First-principles data

Within r2SCAN+rVV10, rhombohedral Nb$_2$Hf$_2$Ba$_3$KO$_{12}$ (space group R$\bar{3}$m) is found to have a ħω_p,b of 2.13 eV, a plasma energy along the c direction of 0.16 eV and a largest principal plasma frequency of 2.13 eV. YBiSe2 (space group R-3m) was studied in r2SCAN+rVV10, where its ħω_p,b equals 4.40 eV, its plasma energy along the c direction equals 0.52 eV and its largest principal plasma frequency equals 4.40 eV.